Relaxed structures from a DFT study of interstitial B at the Si core of the basal 30° Shockley partial in SiC (P63mc)

They can include metastable forms and reference structures, such as a clean host or a free molecule. Learned potentials proposed many of the starting structures, and made any amorphous part.

The defect in the dipole's cell (BC448Si448, net moment 1 μB), relaxed in r2SCAN:
897
Lattice="19.1785 -20.1684 -0.681 18.2296 20.1684 0.7312 0 0 12.3107" pbc="T T T"
C 24.389 -2.79 0.028
Si 11.867 0.264 0.04
C 19.036 -2.832 0.142
Si 20.795 -2.195 0.106
C 15.389 -0.33 0.073
C 17.276 -17.957 0.204
Si 20.839 -17.333 0.206
C 20.89 -5.353 0.231
Si 19.098 -4.728 0.217
Si 15.484 -2.219 0.181
C 15.555 -15.435 0.289
C 20.889 -15.442 0.257
Si 19.115 -14.809 0.266
C 19.142 -12.914 0.293
C 24.503 -12.929 0.323
Si 15.586 -12.289 0.323
Si 20.926 -12.29 0.296
C 15.593 -10.405 0.322
C 20.932 -10.399 0.305
Si 17.369 -9.773 0.3
Si 22.714 -9.764 0.331
C 12.034 -7.894 0.35
C 17.36 -7.88 0.278
C 22.704 -7.861 0.323
Si 15.581 -7.262 0.292
Si 20.915 -7.244 0.281
C 15.559 -5.377 0.262
Si 13.779 -4.757 0.304
Si 24.488 -4.692 0.254
C 13.737 -2.863 0.268
Si 10.249 -2.319 0.333
C 13.807 -12.905 0.359
C 10.259 -10.391 0.42
C 26.29 -10.409 0.403
Si 12.038 -9.776 0.37
Si 10.254 -7.286 0.412
Si 26.283 -7.239 0.443
C 10.25 -5.414 0.416
Si 28.076 -9.781 0.474
C 28.075 -7.873 0.513
C 26.285 -5.34 0.455
Si 8.481 -4.785 0.494
C 8.487 -2.907 0.535
C 31.713 -5.37 0.64
Si 29.947 -4.723 0.611
Si 8.669 0.247 0.593
C 3.227 -2.845 0.677
C 30.082 -2.824 0.729
Si 5.003 -2.221 0.656
B 27.483 -2.469 0.758
Si 31.84 -2.198 0.763
C 5.078 -0.327 0.755
Si 3.33 0.312 0.787
C 31.913 -0.299 0.87
Si 30.171 0.344 0.938
Si 35.434 0.321 0.857
C 3.429 2.203 0.883
Si 7.052 2.786 0.944
C 8.849 2.114 0.992
C 30.214 2.241 1.032
Si 33.745 2.845 0.971
C 7.092 4.684 1.004
Si 5.305 5.337 0.973
Si 28.484 2.961 1.127
Si 10.698 5.294 1.128
Si 32.019 5.374 1.067
C 10.693 7.208 1.135
Si 7.113 7.856 1.053
C 28.493 4.82 1.15
Si 26.713 5.42 1.221
C 26.711 7.297 1.218
Si 12.477 7.845 1.215
Si 28.49 7.904 1.162
C 12.474 9.742 1.232
Si 24.929 10.4 1.221
C 24.932 12.281 1.219
C 25.004 2.247 1.278
Si 12.522 2.784 1.35
Si 23.228 2.864 1.337
C 12.497 4.681 1.26
C 17.864 4.726 1.347
C 23.184 4.753 1.299
Si 16.076 5.348 1.323
Si 21.405 5.373 1.325
C 16.054 7.244 1.286
C 21.386 7.265 1.3
Si 17.83 7.875 1.303
Si 23.156 7.897 1.273
C 17.823 9.763 1.296
C 23.152 9.777 1.26
Si 14.258 10.381 1.274
Si 19.601 10.399 1.293
C 14.272 12.28 1.301
C 19.611 12.291 1.304
Si 12.495 12.906 1.278
Si 17.837 12.913 1.319
Si 23.163 12.909 1.269
C 23.179 14.791 1.304
Si 21.417 15.431 1.345
Si 25.089 0.338 1.365
C 14.337 2.189 1.412
C 19.701 2.218 1.401
Si 17.914 2.838 1.408
C 17.866 14.802 1.355
Si 16.098 15.435 1.364
C 16.152 17.332 1.43
Si 17.938 17.963 1.437
C 23.352 -0.297 1.465
Si 19.799 0.323 1.502
C 18.014 19.859 1.511
Si 23.541 -2.177 1.609
C 18.052 -0.32 1.552
Si 14.446 0.298 1.587
C 19.936 -17.959 1.732
C 16.386 -2.846 1.719
C 21.75 -2.818 1.651
Si 18.14 -2.209 1.667
C 12.659 -0.352 1.686
Si 18.171 -17.329 1.751
C 18.218 -15.44 1.8
Si 16.449 -14.806 1.827
Si 21.794 -14.816 1.805
C 21.819 -12.918 1.833
Si 18.253 -12.291 1.836
C 18.26 -10.403 1.838
Si 20.038 -9.769 1.839
C 14.694 -7.882 1.84
C 20.028 -7.873 1.821
Si 18.245 -7.254 1.81
C 18.221 -5.366 1.768
C 23.59 -5.324 1.806
Si 16.437 -4.74 1.782
Si 21.786 -4.714 1.757
Si 12.823 -2.235 1.799
C 16.472 -12.914 1.854
Si 12.925 -12.277 1.908
Si 23.606 -12.298 1.859
C 12.929 -10.399 1.901
C 23.608 -10.402 1.877
Si 14.703 -9.773 1.862
Si 25.393 -9.773 1.937
Si 12.913 -7.267 1.876
Si 23.601 -7.23 1.865
C 12.892 -5.381 1.859
Si 11.113 -4.759 1.938
C 11.064 -2.833 1.946
Si 9.366 -9.775 1.967
C 9.364 -7.899 1.956
C 25.384 -7.87 1.96
Si 7.592 -7.276 2.018
C 7.601 -5.401 2.043
Si 27.239 -4.769 2.033
Si 28.993 -7.261 2.071
C 29.027 -5.372 2.109
Si 5.843 -4.75 2.108
Si 7.667 -2.259 2.118
Si 32.613 -4.731 2.205
C 5.88 -2.856 2.168
C 27.413 -2.91 2.159
Si 2.357 -2.209 2.228
C 7.828 -0.368 2.197
C 32.692 -2.833 2.298
Si 29.193 -2.173 2.285
Si 34.47 -2.203 2.308
C 2.427 -0.314 2.304
Si 0.675 0.319 2.331
Si 6.028 0.287 2.283
Si 27.648 0.514 2.317
C 34.542 -0.307 2.391
Si 32.785 0.33 2.431
Si 4.347 2.819 2.438
C 29.3 -0.3 2.487
C 6.128 2.174 2.451
C 32.855 2.22 2.509
C 4.396 4.712 2.496
Si 9.781 2.726 2.622
Si 31.1 2.862 2.571
C 9.792 4.644 2.631
C 31.129 4.75 2.613
Si 8.002 5.307 2.568
C 8.01 7.218 2.597
C 27.626 2.345 2.686
Si 29.372 5.416 2.682
C 29.379 7.294 2.693
Si 9.796 7.843 2.666
C 9.794 9.745 2.701
Si 25.859 2.909 2.789
C 25.832 4.786 2.774
Si 13.395 5.326 2.801
Si 24.058 5.395 2.822
C 13.378 7.226 2.769
C 18.723 7.254 2.846
C 24.046 7.281 2.808
Si 15.157 7.862 2.815
Si 20.495 7.884 2.838
Si 25.82 7.904 2.763
C 15.151 9.753 2.818
C 20.489 9.77 2.828
C 25.817 9.778 2.75
Si 11.582 10.376 2.765
Si 16.932 10.391 2.835
Si 22.265 10.403 2.805
C 11.593 12.276 2.8
C 22.273 12.29 2.81
Si 20.502 12.914 2.843
C 26.063 -0.282 2.933
C 11.606 2.134 2.893
C 22.356 2.227 2.891
Si 15.235 2.823 2.939
Si 20.575 2.848 2.923
C 15.19 4.712 2.862
C 20.527 4.736 2.875
Si 18.745 5.36 2.878
C 16.944 12.287 2.854
Si 15.168 12.908 2.85
C 15.203 14.8 2.891
C 20.525 14.801 2.879
Si 18.76 15.435 2.904
Si 22.449 0.331 2.993
C 17.032 2.206 2.956
C 18.807 17.329 2.966
C 15.396 -0.335 3.115
C 20.698 -0.311 3.052
Si 17.14 0.311 3.065
C 19.05 -2.833 3.212
C 24.481 -2.8 3.211
Si 15.481 -2.223 3.243
Si 20.82 -2.199 3.171
C 17.277 -17.956 3.283
Si 20.84 -17.333 3.282
C 20.89 -15.443 3.334
Si 19.116 -14.81 3.343
C 15.559 -5.378 3.334
C 20.896 -5.353 3.304
Si 19.102 -4.729 3.291
C 13.736 -2.868 3.323
Si 26.271 -2.132 3.346
Si 11.788 0.254 3.288
C 15.556 -15.434 3.367
C 13.808 -12.904 3.437
C 19.142 -12.914 3.371
C 24.501 -12.926 3.4
Si 15.586 -12.289 3.399
Si 20.927 -12.291 3.373
C 15.593 -10.405 3.396
C 20.933 -10.399 3.382
Si 12.038 -9.775 3.446
Si 17.369 -9.774 3.376
Si 22.714 -9.765 3.407
C 12.034 -7.894 3.427
C 17.36 -7.882 3.353
C 22.705 -7.861 3.399
Si 15.581 -7.263 3.368
Si 20.917 -7.244 3.357
Si 13.78 -4.759 3.375
Si 24.491 -4.703 3.352
C 10.258 -10.389 3.498
C 26.29 -10.411 3.484
Si 10.254 -7.287 3.48
Si 26.284 -7.246 3.519
C 10.248 -5.417 3.487
C 26.281 -5.354 3.517
Si 28.076 -9.781 3.553
C 28.075 -7.873 3.59
Si 8.478 -4.791 3.583
C 8.474 -2.918 3.646
Si 10.227 -2.317 3.594
C 31.7 -5.363 3.718
Si 29.927 -4.718 3.689
C 3.228 -2.844 3.749
Si 5.005 -2.221 3.726
C 30.021 -2.822 3.813
Si 31.804 -2.192 3.845
C 5.087 -0.327 3.798
Si 3.335 0.312 3.844
Si 8.593 0.262 3.842
Si 35.436 0.322 3.939
C 31.882 -0.294 3.964
Si 30.121 0.355 4.032
C 3.432 2.202 3.958
Si 7.038 2.802 4.029
C 8.813 2.138 4.089
C 30.212 2.242 4.115
Si 33.746 2.846 4.051
C 7.083 4.694 4.084
Si 5.301 5.341 4.051
Si 32.021 5.374 4.145
Si 7.113 7.855 4.132
C 10.216 -0.508 4.156
Si 28.476 2.922 4.211
C 28.488 4.8 4.229
Si 10.7 5.294 4.203
C 10.693 7.207 4.213
Si 28.489 7.907 4.239
C 24.999 2.258 4.348
C 12.503 4.686 4.331
Si 26.715 5.417 4.295
C 26.712 7.296 4.294
Si 12.476 7.846 4.295
Si 23.156 7.898 4.349
C 12.472 9.745 4.313
C 23.152 9.777 4.336
Si 24.929 10.401 4.297
C 24.933 12.282 4.295
Si 23.163 12.909 4.344
Si 25.114 0.364 4.44
Si 12.535 2.794 4.421
Si 23.222 2.865 4.408
C 17.862 4.725 4.424
C 23.182 4.754 4.375
Si 16.074 5.347 4.401
Si 21.404 5.374 4.401
C 16.053 7.243 4.364
C 21.385 7.266 4.377
Si 17.829 7.875 4.38
C 17.822 9.763 4.374
Si 14.256 10.383 4.353
Si 19.601 10.398 4.37
C 14.267 12.283 4.38
C 19.611 12.291 4.382
Si 12.488 12.911 4.355
Si 17.837 12.913 4.398
C 17.867 14.802 4.436
C 23.18 14.792 4.376
Si 16.099 15.435 4.446
Si 21.418 15.431 4.421
C 23.359 -0.291 4.533
C 14.354 2.19 4.484
C 19.696 2.217 4.475
Si 17.909 2.836 4.484
C 16.159 17.331 4.518
Si 17.941 17.963 4.52
C 18.029 -0.32 4.625
Si 14.531 0.297 4.648
Si 19.784 0.321 4.572
C 18.016 19.859 4.593
C 21.73 -2.82 4.731
Si 18.128 -2.209 4.732
Si 23.506 -2.177 4.704
C 12.843 -0.368 4.741
C 19.94 -17.96 4.81
Si 18.173 -17.329 4.829
C 18.216 -5.366 4.84
Si 21.781 -4.719 4.834
C 16.371 -2.844 4.79
C 18.219 -15.44 4.878
Si 16.449 -14.805 4.906
Si 21.791 -14.812 4.883
C 16.472 -12.912 4.932
C 21.818 -12.915 4.911
Si 18.253 -12.291 4.914
Si 23.606 -12.296 4.937
C 18.259 -10.403 4.916
Si 14.708 -9.778 4.94
Si 20.038 -9.77 4.916
C 14.705 -7.895 4.917
C 20.027 -7.874 4.896
Si 18.243 -7.255 4.885
Si 23.597 -7.235 4.946
C 12.926 -5.42 4.936
C 23.582 -5.338 4.889
Si 16.431 -4.739 4.857
Si 12.868 -2.262 4.872
Si 12.926 -12.275 4.985
C 12.929 -10.397 4.978
C 23.609 -10.4 4.956
Si 9.368 -9.77 5.045
Si 25.394 -9.769 5.017
C 9.367 -7.891 5.035
C 25.385 -7.862 5.041
Si 12.93 -7.287 4.954
Si 11.153 -4.839 5.012
Si 27.194 -4.667 5.05
C 11.164 -3.01 5.015
C 27.205 -2.737 4.989
Si 7.591 -7.278 5.097
Si 28.971 -7.232 5.148
C 7.593 -5.406 5.124
C 28.982 -5.327 5.182
Si 5.833 -4.756 5.186
C 5.848 -2.87 5.248
Si 7.604 -2.251 5.2
Si 32.6 -4.727 5.281
Si 2.366 -2.209 5.307
Si 29.039 -2.152 5.297
C 7.616 -0.358 5.298
C 32.666 -2.831 5.371
Si 34.456 -2.202 5.385
C 2.447 -0.313 5.381
Si 0.685 0.318 5.409
Si 5.932 0.303 5.374
C 29.174 -0.263 5.538
C 34.539 -0.306 5.466
Si 32.784 0.331 5.501
C 6.104 2.188 5.532
Si 4.337 2.832 5.519
C 32.853 2.221 5.587
Si 31.099 2.864 5.647
C 4.39 4.72 5.574
Si 8.004 5.309 5.646
Si 9.8 2.739 5.689
C 9.798 4.651 5.709
C 31.129 4.752 5.69
C 8.011 7.219 5.677
Si 9.796 7.845 5.745
C 27.589 2.378 5.76
C 25.823 4.808 5.849
Si 29.373 5.42 5.75
C 13.376 7.226 5.849
C 29.379 7.297 5.766
Si 25.82 7.908 5.839
C 9.792 9.749 5.78
C 25.818 9.782 5.827
Si 11.575 10.387 5.843
C 10.244 -0.517 5.896
Si 25.833 2.942 5.857
C 15.188 4.711 5.943
Si 13.393 5.323 5.882
Si 24.05 5.407 5.898
C 18.722 7.256 5.923
C 24.043 7.289 5.884
Si 15.156 7.863 5.894
Si 20.494 7.887 5.915
C 15.149 9.756 5.896
C 20.489 9.772 5.905
Si 16.93 10.392 5.913
Si 22.266 10.404 5.882
C 11.577 12.295 5.877
C 16.94 12.288 5.932
C 22.274 12.292 5.888
Si 15.163 12.912 5.928
Si 20.503 12.915 5.921
C 25.937 -0.269 6.004
C 11.637 2.153 5.952
C 17.03 2.206 6.037
C 22.346 2.236 5.964
Si 15.232 2.822 6.019
Si 20.568 2.851 5.997
C 20.524 4.739 5.951
Si 18.743 5.362 5.954
C 15.194 14.804 5.969
C 20.528 14.802 5.957
Si 18.762 15.436 5.982
C 18.814 17.33 6.045
C 20.682 -0.309 6.117
Si 22.428 0.342 6.052
Si 27.589 0.559 6.122
Si 20.777 -2.199 6.233
C 15.387 -0.331 6.225
Si 11.867 0.264 6.195
Si 17.135 0.312 6.16
C 19.022 -2.836 6.278
C 24.409 -2.796 6.298
Si 15.481 -2.22 6.33
C 17.276 -17.956 6.36
Si 20.839 -17.332 6.362
C 15.555 -15.434 6.445
C 20.89 -15.442 6.413
Si 19.116 -14.809 6.421
C 19.142 -12.914 6.449
C 17.36 -7.881 6.432
Si 15.581 -7.262 6.446
Si 20.914 -7.248 6.432
C 15.558 -5.377 6.414
C 20.887 -5.358 6.377
Si 19.094 -4.73 6.365
Si 24.466 -4.696 6.433
C 13.735 -2.864 6.42
Si 26.183 -2.117 6.389
C 13.807 -12.903 6.515
C 24.503 -12.927 6.478
Si 15.586 -12.288 6.479
Si 20.926 -12.291 6.451
C 15.593 -10.404 6.477
C 20.931 -10.4 6.46
Si 12.038 -9.774 6.525
Si 17.369 -9.773 6.454
Si 22.713 -9.766 6.485
C 12.034 -7.893 6.505
C 22.701 -7.866 6.476
Si 13.778 -4.757 6.457
Si 10.249 -2.319 6.488
C 10.259 -10.389 6.575
C 26.291 -10.405 6.563
Si 28.073 -9.769 6.63
Si 10.255 -7.286 6.567
Si 26.286 -7.207 6.588
C 10.25 -5.414 6.572
C 26.279 -5.29 6.578
Si 8.481 -4.785 6.649
C 28.068 -7.854 6.668
C 8.488 -2.907 6.691
Si 8.669 0.247 6.748
C 31.677 -5.349 6.793
Si 29.895 -4.695 6.757
C 3.229 -2.845 6.833
C 29.925 -2.797 6.848
Si 5.004 -2.222 6.812
Si 31.755 -2.191 6.901
C 5.078 -0.327 6.91
Si 3.331 0.313 6.943
C 31.881 -0.296 7.023
Si 35.432 0.322 7.013
C 3.429 2.203 7.038
Si 30.137 0.344 7.092
C 8.849 2.114 7.148
Si 7.052 2.787 7.1
Si 33.745 2.846 7.127
Si 5.305 5.338 7.128
C 30.2 2.244 7.185
C 7.092 4.684 7.16
Si 32.02 5.376 7.223
Si 7.114 7.859 7.211
Si 28.476 2.976 7.283
C 28.49 4.832 7.304
Si 10.699 5.295 7.284
C 10.692 7.21 7.293
Si 28.49 7.907 7.316
C 24.972 2.298 7.413
C 12.497 4.682 7.415
Si 26.711 5.431 7.371
C 16.053 7.245 7.441
C 26.71 7.305 7.371
Si 12.475 7.851 7.372
Si 23.153 7.902 7.427
C 12.469 9.752 7.389
C 23.152 9.78 7.414
Si 14.253 10.388 7.43
Si 19.601 10.4 7.447
Si 24.929 10.401 7.376
C 24.933 12.281 7.374
Si 12.477 12.923 7.432
Si 23.164 12.909 7.424
Si 25.013 0.415 7.497
Si 12.523 2.784 7.505
Si 23.202 2.888 7.483
C 17.862 4.727 7.501
C 23.172 4.77 7.452
Si 16.075 5.349 7.478
Si 21.396 5.382 7.479
C 21.381 7.271 7.455
Si 17.829 7.876 7.457
C 17.822 9.765 7.451
C 14.259 12.29 7.457
C 19.61 12.293 7.459
Si 17.836 12.914 7.474
C 17.864 14.804 7.512
C 23.18 14.791 7.459
Si 16.095 15.437 7.521
Si 21.418 15.431 7.501
C 23.296 -0.283 7.609
Si 19.786 0.324 7.649
C 14.338 2.188 7.567
C 19.696 2.22 7.553
Si 17.91 2.839 7.562
C 16.152 17.332 7.59
Si 17.938 17.964 7.595
Si 23.396 -2.178 7.742
C 18.043 -0.321 7.701
Si 14.447 0.297 7.742
C 18.013 19.86 7.667
C 21.651 -2.823 7.787
Si 18.127 -2.21 7.81
C 12.66 -0.352 7.841
C 19.936 -17.958 7.887
Si 18.172 -17.328 7.906
C 18.218 -5.366 7.919
Si 16.434 -4.74 7.934
Si 21.762 -4.719 7.908
C 16.377 -2.848 7.868
C 18.218 -15.439 7.955
Si 16.449 -14.805 7.983
Si 21.795 -14.815 7.96
C 16.472 -12.913 8.009
C 21.821 -12.915 7.989
Si 18.252 -12.291 7.991
Si 23.609 -12.293 8.014
C 18.259 -10.403 7.994
C 23.612 -10.395 8.033
Si 14.703 -9.772 8.018
Si 20.038 -9.77 7.994
C 14.695 -7.882 7.995
C 20.027 -7.874 7.974
Si 12.914 -7.267 8.032
Si 18.244 -7.254 7.963
Si 23.591 -7.235 8.02
C 12.893 -5.38 8.014
C 23.567 -5.346 7.962
Si 12.825 -2.235 7.954
Si 12.925 -12.275 8.064
C 12.929 -10.398 8.056
Si 9.367 -9.774 8.123
Si 25.396 -9.756 8.092
C 9.365 -7.898 8.112
C 25.389 -7.838 8.114
Si 11.114 -4.759 8.094
Si 27.176 -4.627 8.142
C 11.065 -2.833 8.102
C 27.155 -2.688 8.098
Si 7.593 -7.276 8.174
Si 28.965 -7.217 8.227
C 7.601 -5.401 8.199
C 28.969 -5.306 8.263
Si 5.843 -4.75 8.263
C 5.881 -2.856 8.324
Si 7.668 -2.259 8.274
Si 32.592 -4.724 8.353
C 32.646 -2.827 8.428
Si 2.358 -2.208 8.384
Si 29.025 -2.144 8.398
C 7.829 -0.368 8.352
Si 6.029 0.287 8.438
Si 34.446 -2.201 8.452
C 2.427 -0.313 8.46
C 34.532 -0.305 8.541
Si 0.676 0.32 8.486
Si 27.605 0.565 8.472
C 29.25 -0.277 8.644
Si 32.773 0.33 8.579
C 6.128 2.174 8.607
Si 4.347 2.82 8.594
C 32.849 2.221 8.661
Si 31.094 2.865 8.723
C 4.397 4.713 8.651
Si 8.002 5.309 8.724
C 27.603 2.382 8.84
Si 9.781 2.726 8.777
C 9.792 4.644 8.787
C 31.127 4.753 8.766
Si 29.37 5.42 8.838
C 8.01 7.22 8.753
C 29.378 7.297 8.848
Si 9.795 7.849 8.822
Si 25.837 2.95 8.931
C 25.825 4.814 8.923
C 13.378 7.228 8.923
Si 25.819 7.907 8.919
C 9.79 9.756 8.856
C 25.818 9.78 8.906
Si 11.572 10.392 8.92
C 25.944 -0.131 9.02
C 11.606 2.134 9.048
C 22.341 2.246 9.045
C 15.19 4.712 9.018
C 20.52 4.743 9.03
Si 13.395 5.327 8.956
Si 18.74 5.364 9.033
Si 24.049 5.411 8.976
C 18.72 7.257 9.001
C 24.042 7.292 8.962
Si 15.156 7.865 8.97
Si 20.492 7.89 8.993
C 15.149 9.757 8.972
C 20.488 9.774 8.983
Si 16.93 10.394 8.99
Si 22.265 10.404 8.96
C 11.571 12.303 8.956
C 16.939 12.29 9.008
C 22.273 12.291 8.966
Si 15.161 12.914 9.004
Si 20.502 12.915 8.998
C 15.189 14.807 9.043
C 20.526 14.801 9.034
Si 22.409 0.351 9.139
C 17.033 2.206 9.112
Si 15.236 2.823 9.095
Si 20.563 2.856 9.078
Si 18.76 15.435 9.059
C 18.809 17.329 9.12
C 20.67 -0.307 9.205
Si 17.141 0.311 9.222
C 24.245 -2.802 9.275
Si 20.76 -2.196 9.316
Si 25.92 -1.97 9.32
C 15.397 -0.335 9.272
C 17.275 -17.956 9.436
Si 20.84 -17.333 9.437
Si 19.091 -4.729 9.446
C 19.012 -2.835 9.364
Si 15.483 -2.223 9.399
Si 11.789 0.254 9.444
C 15.555 -15.434 9.521
C 20.891 -15.442 9.489
Si 19.116 -14.809 9.498
C 19.142 -12.914 9.526
Si 20.926 -12.29 9.528
C 20.931 -10.399 9.538
Si 17.369 -9.773 9.532
C 17.361 -7.88 9.509
Si 15.582 -7.262 9.524
Si 20.913 -7.247 9.512
C 15.56 -5.377 9.491
C 20.884 -5.355 9.459
Si 13.78 -4.759 9.531
Si 24.444 -4.682 9.497
C 13.737 -2.868 9.479
C 13.808 -12.904 9.592
C 24.501 -12.923 9.556
Si 15.586 -12.289 9.555
C 15.593 -10.404 9.552
C 26.29 -10.403 9.637
Si 12.038 -9.775 9.601
Si 22.713 -9.765 9.563
C 12.035 -7.893 9.583
C 22.701 -7.865 9.555
Si 10.255 -7.287 9.635
C 10.249 -5.417 9.642
C 10.258 -10.389 9.654
Si 28.072 -9.767 9.706
C 28.068 -7.851 9.747
Si 26.285 -7.194 9.671
C 26.281 -5.25 9.678
Si 8.478 -4.791 9.738
Si 10.228 -2.317 9.749
Si 29.906 -4.703 9.838
C 8.475 -2.918 9.802
C 31.686 -5.353 9.87
C 3.228 -2.844 9.904
C 29.953 -2.804 9.927
Si 5.005 -2.221 9.881
Si 31.771 -2.187 9.975
C 5.087 -0.327 9.954
Si 3.335 0.312 9.999
Si 8.594 0.262 9.998
C 31.874 -0.292 10.11
Si 35.433 0.322 10.089
C 3.432 2.202 10.113
Si 30.117 0.363 10.175
C 8.813 2.138 10.244
Si 7.038 2.803 10.185
Si 33.744 2.846 10.203
C 7.083 4.695 10.239
Si 5.301 5.343 10.206
C 10.217 -0.508 10.311
C 30.207 2.248 10.263
Si 32.02 5.374 10.3
Si 7.113 7.86 10.287
Si 28.471 2.928 10.368
C 28.485 4.804 10.385
Si 10.7 5.295 10.358
C 10.693 7.21 10.367
Si 12.476 7.849 10.447
Si 28.489 7.907 10.396
Si 25.048 0.485 10.544
C 24.97 2.339 10.491
C 12.503 4.686 10.486
C 23.17 4.777 10.53
Si 26.712 5.42 10.453
C 16.053 7.244 10.518
C 21.381 7.273 10.533
C 26.71 7.299 10.451
Si 17.828 7.876 10.536
Si 23.153 7.901 10.506
C 12.471 9.748 10.463
C 17.822 9.765 10.529
C 23.152 9.779 10.493
Si 14.255 10.387 10.507
Si 19.601 10.4 10.526
Si 24.929 10.401 10.453
C 14.263 12.288 10.533
C 19.61 12.292 10.537
C 24.933 12.282 10.451
Si 12.482 12.919 10.51
Si 23.164 12.909 10.5
C 23.18 14.792 10.532
C 14.355 2.19 10.64
C 19.697 2.219 10.636
Si 12.536 2.794 10.577
Si 17.91 2.837 10.643
Si 23.201 2.9 10.563
C 17.861 4.726 10.581
Si 16.074 5.347 10.556
Si 21.396 5.385 10.557
Si 17.836 12.914 10.551
C 17.864 14.803 10.588
Si 16.095 15.436 10.595
Si 21.418 15.431 10.575
C 23.326 -0.271 10.671
Si 19.783 0.324 10.737
C 16.15 17.332 10.659
Si 17.936 17.964 10.668
C 18.013 19.859 10.745
Si 23.377 -2.173 10.806
C 18.03 -0.319 10.788
Si 14.533 0.297 10.805
C 21.649 -2.822 10.876
Si 18.127 -2.208 10.9
C 12.845 -0.368 10.898
C 19.939 -17.96 10.964
Si 18.172 -17.33 10.983
C 18.218 -15.44 11.033
Si 21.791 -14.811 11.039
Si 18.243 -7.253 11.043
C 18.216 -5.364 11.002
C 23.569 -5.337 11.04
Si 16.43 -4.738 11.016
Si 21.764 -4.719 10.99
C 16.372 -2.843 10.953
Si 12.87 -2.262 11.029
Si 16.448 -14.806 11.06
C 16.472 -12.913 11.087
C 21.819 -12.914 11.067
Si 12.925 -12.276 11.141
Si 18.253 -12.29 11.069
Si 23.607 -12.294 11.093
C 12.929 -10.398 11.134
C 18.259 -10.402 11.071
C 23.61 -10.397 11.111
Si 14.708 -9.778 11.096
Si 20.038 -9.769 11.072
C 14.705 -7.895 11.073
C 20.027 -7.872 11.054
Si 12.93 -7.287 11.11
Si 23.592 -7.232 11.097
C 12.927 -5.42 11.092
Si 9.368 -9.771 11.201
Si 25.395 -9.761 11.166
C 9.367 -7.891 11.19
C 25.386 -7.847 11.187
Si 11.154 -4.838 11.168
C 11.166 -3.009 11.171
Si 7.591 -7.278 11.253
Si 28.99 -7.252 11.308
C 7.593 -5.406 11.279
C 29.025 -5.365 11.348
Si 5.833 -4.756 11.341
Si 27.247 -4.739 11.286
Si 32.605 -4.729 11.429
C 5.847 -2.87 11.403
Si 7.604 -2.251 11.355
C 32.669 -2.831 11.501
Si 2.364 -2.209 11.46
Si 34.459 -2.202 11.525
Si 29.183 -2.133 11.534
C 7.617 -0.358 11.453
C 2.445 -0.313 11.535
Si 5.932 0.303 11.53
Si 25.92 -1.944 11.644
C 34.542 -0.307 11.616
Si 0.683 0.318 11.562
Si 32.789 0.331 11.649
C 27.51 -2.924 11.668
C 29.22 -0.255 11.696
C 6.104 2.188 11.687
C 32.854 2.221 11.738
Si 4.336 2.832 11.674
C 4.39 4.721 11.729
Si 9.8 2.739 11.844
Si 31.1 2.863 11.798
C 31.128 4.751 11.844
Si 8.004 5.309 11.8
C 8.01 7.22 11.83
C 27.6 2.359 11.914
C 9.798 4.651 11.863
Si 29.372 5.418 11.907
C 29.378 7.295 11.923
Si 9.796 7.845 11.898
C 9.793 9.751 11.931
Si 25.843 2.931 12.021
C 25.825 4.801 12.011
Si 13.393 5.323 12.036
C 13.376 7.225 12.001
C 24.044 7.288 12.041
Si 15.156 7.862 12.047
Si 25.82 7.906 11.997
C 15.15 9.754 12.048
C 25.818 9.78 11.984
Si 11.58 10.38 11.998
Si 22.266 10.404 12.038
C 11.59 12.281 12.035
C 22.274 12.292 12.043
C 10.244 -0.516 12.051
C 25.913 -0.156 12.051
C 11.637 2.153 12.107
C 22.356 2.239 12.126
C 15.188 4.711 12.099
C 20.525 4.74 12.108
Si 18.744 5.362 12.112
Si 24.052 5.404 12.056
C 18.722 7.256 12.079
Si 20.494 7.887 12.072
C 20.489 9.772 12.062
Si 16.931 10.392 12.067
C 16.942 12.288 12.085
Si 15.166 12.91 12.082
Si 20.502 12.915 12.076
C 15.197 14.802 12.12
C 20.527 14.802 12.111
Si 18.761 15.436 12.136
Si 22.446 0.343 12.219
C 17.031 2.207 12.195
Si 15.232 2.822 12.175
Si 20.573 2.851 12.159
C 18.81 17.33 12.196
C 20.697 -0.306 12.286
Si 17.138 0.312 12.322
Si 27.609 0.524 12.279
